Computed values

| crystal | functional | remark | −ΔE_rxn with H2O(s) [eV per molecule] |
|---|---|---|---|
| CaTi2O4-type magnesium chromite | r²SCAN+U | the crystal is unstable | 0.23 |